crystal, space group, system, measured, method, computed E_gap [eV]
hexagonal delafossite CuScO₂, -, +2% uniaxial strain along [0001], unstrained CuScO2 (phase not stated): optical gap = 3.3 eV, DD-r2SCANH, 4.10
L12 Ni₃V, No. 221, -, -, PBEsol+DMFT, 0.00
PoCl, No. 12, +2.25% biaxial strain in the (001) plane, -, HSE06+D3(BJ), 0.94
isokite (MgCaPO₄F), -, +2.25% shear strain between [100] and [010], -, HSE06, 7.70
SrBaH₃I, No. 12, -, -, PBEsol, 1.93
K4CdAs2, R-3m, -, -, r2SCAN+rVV10, 0.95
B₂NP, No. 31, at 6 GPa, -, HSE06, 1.17
NbScSr₂O₆, No. 225, on the lattice of Sr2AlNbO6, -, vdW-DF2, 2.97